Computed values

Q: What does r²SCAN give for AlZn₆Ag₅ (No. 71)?
A: The unscreened plasma energy of free electrons is 8.02 eV, the least unscreened plasma energy over polarisations is 7.45 eV, the lowest plasmon is 9.99 eV, the plasmonic quality −ε1/ε2 at 633 nm is 1.1, the sunlight absorbed by an opaque piece is 20 % and the daylight through a 10 nm film is 20 %.